Simulation summary

AlN, nearest-neighbor Y_{Al}–V_{N} pair, charge -1, spin 1, about Cs symmetry, nucleus: N with 4 Al at 1.88 to 1.91 Å, 4.2 Å from the atom with the most spin, mean of 2 alike by PBEsol on HSE06 geometries (remark: the ground state is unsure) -> isotropic ¹⁴N hfcc 6.30 MHz, dipolar hyperfine coupling T of ¹⁴N (A∥ = A_iso + 2T) 0.78 MHz, ¹⁴N nuclear quadrupole coupling constant 0.11 MHz, integrated spin magnetization in the atom's Voronoi volume 0.034 electrons
baddeleyite (O2Zr), nearest-neighbor Si_{Zr}–V_{O} pair, charge +1, spin 1/2, on the O site with 3 Zr at a mean 2.09 Å, about C1 symmetry, nucleus: O with 4 Zr at 2.12 to 2.34 Å, 2.12 Å from the atom with the most spin by PBEsol on HSE06 geometries (remark: this charge is never the stable one) -> ¹⁷O Fermi contact term -8.23 MHz, ¹⁷O dipolar hyperfine coupling T (A∥ = a_iso + 2T) -1.67 MHz, ¹⁷O NQCC -0.68 MHz, integrated spin magnetization in the atom's Voronoi volume 0.013 electrons
Si2Ti (space group Fddd), self-supporting film (orientation (111), thickness 1.24 nm), cell setting a shortest and c longest, 20 layers thick, Si termination top and bottom with the cut 0.28 Å above the next Si layer, ordered adsorbed O at 4.4 nm⁻² on the top side only, 300 K, current flowing along [1-10] by r²SCAN (remark: not checked against measurements; partly reconstructed from the ideal cut) -> Sharvin conductance per unit width 6.82 G₀/nm, conductance per unit cross-section in the ballistic limit 0.426 ×10¹⁵ S/m², ballistic conductance per area normalized to the bulk value 0.685, σ/σ_bulk in the constant relaxation time approximation with τ = τ_bulk 0.350
monoclinic HfO2, nearest-neighbor Ba_{Hf}–H_{i} pair, q = -1 by r²SCAN -> O Bader charge (one atom, 3.8 Å from the defect center) -1.30 e, Hf Bader charge (one atom, 4.1 Å from the defect center) 2.63 e, O Bader charge (one atom, 4.3 Å from the defect center) -1.32 e
aluminum on the indium site near the interface of a-Al2O3 on a-In3GaZn2O8, 0.7 Å into the amorphous In3GaZn2O8 from interface 1, at a site bonded to 5 O, Fermi level at the VBM of amorphous In3GaZn2O8, against fcc Al and tetragonal In by r²SCAN (remark: one site in one model; not checked against measurements) -> formation energy of the defect with charge q = 0 -3.46 eV
water attack on the Ge-H bond of the GeH(SiH3)2-H cluster (model for SiGe), aided by H3PO4, in aqueous solution, 3 additional explicit water molecules, 1 M etchant, direct pathway without adduct formation by ωB97M-V/SMD//B3LYP-D4 (remark: this method missed its lab check; ωB97M-V's barriers for Ge and SiGe are far above those from measured etch rates) -> gas-phase electronic component of the free-energy barrier at 25 °C 62.3 kJ mol⁻¹, continuum solvation contribution to the Gibbs energy of activation at 25 °C 34.2 kJ mol⁻¹, contribution of the zero-point energy change to the free energy of activation at 25 °C -0.4 kJ mol⁻¹, thermal enthalpy term in the activation free energy at 25 °C 0.6 kJ mol⁻¹, ΔG‡ − ΔH‡ at 25 °C (entropic term, −TΔS‡) 53.1 kJ mol⁻¹
GaN, nearest-neighbor Ca_{Ga}–Ge_{Ga} pair, charge +1, spin 1/2, about C1 symmetry, nucleus: Ca with 4 N at 2.19 to 2.27 Å, part of the defect, 2.25 Å from the atom with the most spin by HSE -> C_Q(⁴³Ca) -2.96 MHz, electric field gradient asymmetry parameter 0.81, integrated spin magnetization in the atom's Voronoi volume 0.043 electrons, atomic s spin population ρ_s (PAW sphere) 0.005 electrons, net p-electron spin within the atom's projector augmented-wave sphere 0.012 electrons, N_d↑ − N_d↓ in the atom's PAW sphere 0.027 electrons
bilayer of H-WSTe (S-W-Te from the bottom) in AbA CaC stacking, stacking listed bottom to top, anions in uppercase by HSE06-D3(BJ) on r2SCAN+rVV10 geometries (remark: not checked against measurements; sensitive to the layer spacing, which this method didn't relax) -> energy relative to AbA BcB stacking 27.46 meV per unit cell
Si(100)-(2×1), with one I on each dimer atom, etch step (*Si)2(*SiI)SiI + H2O(g) + H2O(g) → (*Si)2(*SiI)Si(OH) + HI(g) + H2O(g) (H2O replacing I, with a second H2O as the proton's relay), 1.18 nm² cell by r2SCAN+rVV10 (remark: includes the strain of a crowded layer; its k-points omit Γ, so the gap may be too wide) -> slab HOMO energy vs. vacuum before the reaction step -5.53 eV, lowest unoccupied level of the slab relative to the vacuum level before reaction -4.13 eV, top of the slab's occupied states relative to vacuum at the end of the step, with any evolved gas removed -5.46 eV
amorphous indium gallium zinc oxide with an atomic ratio of In:Ga:Zn = 2:3:1, O atom (neighbours Ga at 1.92 Å (which has 4 O), Ga at 1.97 Å (5 O), Ga at 1.98 Å (4 O), In at 2.43 Å (6 O)), quenched, defect-free, sample ID 6 by r2SCAN ΔSCF (remark: not checked against measurements; a learned potential made the glass) -> ΔBE(O 1s) relative to the O mean in the defect-free film 0.54 eV
amorphous InGaZnO4 of low density (4.75 g/cm³), hydroxyl's O at interstitial H (charge +1) by HSE06 on r2SCAN geometries (remark: such values missed their lab check; a learned potential made the glass; some sites aren't minima in HSE06; some sites include a lasting rearrangement of the glass) -> ¹⁷O NQCC magnitude abs(C_Q), averaged over the 4 sites where it is bonded to 1 In, 1 Ga and 1 Zn 5.83 MHz
zinc-blende GeSi (space group F-43m), Cd_{Si}, an ordered alloy, charge 0, spin 1, about C3v symmetry, nucleus: Si with 4 Ge at 2.38 to 2.41 Å, 2.38 Å from the atom with the most spin, mean of 6 alike by r2SCAN on HSE06 geometries (remark: the ground state is unsure; probably depends on the cell's size; the isotropic part lacks core polarization) -> isotropic hyperfine interaction with the ²⁹Si nucleus -2.67 MHz, anisotropic ²⁹Si hyperfine constant b (A∥ = a + 2b) -1.81 MHz
amorphous In-Ga-Zn oxide (In:Ga:Zn = 5:1:6), O atom (bonded to 2 In, 1 Ga and 1 Zn at 1.88 to 2.39 Å), defect-free, quenched sample 5 by LAK on r2SCAN geometries (remark: such values missed their lab check; a learned potential made the glass; the sign means little, as η is near 1) -> ¹⁷O quadrupole coupling C_Q (eQV_zz/h) 1.80 MHz
diamond-cubic Ge (space group Fd-3m), C on Ge's site next to N on Ge's site, in its lowest form at each charge by HSE -> relaxation volume of the defect with charge 0 -37.1 Å³, rate of change of formation energy with (001) in-plane biaxial tensile strain at charge 0 218 meV/%, minimum ∂E_form/∂ε over orientations, uniaxial tension along [110] with lateral relaxation, charge state 0 20 meV/%, strain sensitivity of the defect formation energy under [110] uniaxial tensile stress, signed maximum over orientations (q = 0) 193 meV/%
gaseous LaPhCl2⁻, doublet, rearranged, anion of: dichloro(phenyl)lanthanum by ωB97X-D3(BJ) -> Hirshfeld charge of the lanthanum atom 0.29 e, partial charge per Cl atom (Hirshfeld) -0.42 e, La Hirshfeld spin population 0.94, Hirshfeld spin population on each Cl atom 0.01
layered hexagonal phase of GaN containing zinc at 8.33% and silicon at 8.33% of the cation sites, constrained to stay flat, epitaxially strained to the (0001) plane of the wurtzite phase at +2% biaxial strain, single Ga40Zn4Si4N48 SQS by r2SCAN+rVV10 -> ECN of Ga 3.3, average bond length of Ga 1.893 Å, ECN of Zn 3.1, average bond length of Zn 1.929 Å, ECN of Si 3.6, average bond length of Si 1.773 Å
corundum (Al2O3), Re_{Al}, charge-state-specific ground-state geometry by DD-r2SCAN (remark: not checked against measurements) -> (0/+1) donor level above the valence band 5.84 eV, pressure coefficient of ε(+1/0) − E_V 4 meV/GPa, d[E_C − ε(+1/0)]/dP 46 meV/GPa
one Au adatom at the triangular-microfaceted B step of the Ag(111) surface by transition-state theory on r2SCAN+rVV10 (remark: this method missed its lab check on barriers; only a scale, as the barrier is under 3 kT) -> terrace site-to-site jump frequency per path at 25 °C 7.4e+10 s⁻¹, terrace site-to-site jump frequency per path at 100 °C 1.3e+11 s⁻¹, terrace site-to-site jump frequency per path at 250 °C 2.4e+11 s⁻¹, terrace site-to-site jump frequency per path at 400 °C 3.4e+11 s⁻¹
monolayer of Ga2SeTe2 adopting the α-In2Se3 structure, layer sequence Te–Ga–Se–Ga–Te from top to bottom, in a form with one fourfold metal, as in the polar form, but sheared, on its own relaxed lattice by r²SCAN (remark: not checked against measurements; the gap closes away from the polar form, so it's sensitive to the k-mesh; the polar form is unstable) -> relative energy with respect to the polar structure -8.87 meV per 5-atom cell
amorphous indium gallium zinc oxide with an atomic ratio of In:Ga:Zn = 1:3:2, Ga atom (bonded to 4 O; 3.88 Å from the defect) at interstitial H (charge +1; as a hydroxyl; nearest metals Ga at 2.3 Å, Ga at 2.4 Å, Zn at 2.5 Å, Zn at 2.9 Å and Ga at 3.1 Å) by r²SCAN (remark: not checked against measurements; a learned potential made the glass; includes a lasting rearrangement of the glass; without the cell's charged background, about 0.2 eV higher per unit of positive charge; with the core hole its sign may differ) -> Ga 1s binding energy shift in the initial-state approximation, relative to the Ga mean in the pristine film -0.11 eV, initial-state gallium 1s core-electron binding energy minus that of the same atom without the defect -0.02 eV
the reaction RuO4* → RuO3* + O* on Ru/Si-terminated CsCl-type RuSi(110) precovered with 4.1 N(CH3)2 per nm², 0.97 nm² cell by RPBE//rev-vdW-DF2 (remark: the surface itself rearranges; the layer rearranges into a higher form than its reference, and a lower one may exist; an adsorbed state may be short-lived; only an estimate, as no saddle converged) -> forward activation barrier from the adsorbed reactant 1.19 eV
layered hexagonal (held flat) ZnO with Hf on 4.17% of the cation sites and compensating vacancies on 4.17% of the cation sites, stress-free, one quasi-random Zn44Hf2O48 cell by HSE06 on r2SCAN+rVV10 geometries (remark: not checked against measurements) -> VBM position with the wurtzite VBM as zero, anion-aligned -0.28 eV, CBO with respect to the wurtzite phase (anion-aligned, positive if higher than in wurtzite) 0.03 eV
amorphous Ga-Zn mixed oxide with a molar Ga-to-Zn ratio of 1:2, O atom (bonded to 3 Ga at 1.81 to 2.03 Å), quenched, defect-free, sample ID 5 by LAK on r2SCAN geometries (remark: such values missed their lab check; a learned potential made the glass; the sign means little, as η is near 1) -> ¹⁷O quadrupole coupling C_Q (eQV_zz/h) -3.81 MHz
CTi (space group Fm-3m), diffusion of interstitial Cl, Cl on the C sublattice in equilibrium, displaced C ejected, ambient 1 bar HCl plus 1 bar H2, dilute-limit, compound formation neglected by PBEsol + harmonic transition-state theory on rescaled r2SCAN geometries and vibrations (remark: not checked against measurements; the lowest interstitial has a host atom off its site, which may take a high barrier to reach; the small cell strains the saddle, raising its energy; a lower path may have been missed) -> log₁₀[Φ/(atoms m⁻¹ s⁻¹)] at 100 °C -115.0, log₁₀[Φ/(atoms m⁻¹ s⁻¹)] at 400 °C -55.5, log₁₀[Φ/(atoms m⁻¹ s⁻¹)] at 800 °C -27.8